* C₁₃H₁₁F₆N₄P [P2₁/m]: r2SCAN+rVV10 theoretical band gap 3.60 eV